Calculated properties

Formula  Case  Theory  Remark  Result
CH₃OH(ads) → CH₃(ads) + OH(ads) on O-covered Rh(111), initial O coverage 11.9 atoms nm⁻²  1.01 nm² cell  rev-vdW-DF2  this method missed its lab check on clean surfaces' barriers  activation barrier from the adsorbed reactant 2.52 eV; reverse activation barrier from the separately adsorbed products 1.51 eV; energy of the transition state relative to the gas-phase reactant 1.73 eV; energy of the transition state less that on the clean surface, both relative to the gas 0.56 eV
decomposition of chemisorbed or physisorbed CH₂CN to surface-bound CHCN and H on Co/Si-terminated CoSi₂(110)  -  optB88-vdW//rev-vdW-DF2  the same calculation in rev-vdW-DF2 missed its lab check  activation barrier from the adsorbed reactant 0.86 eV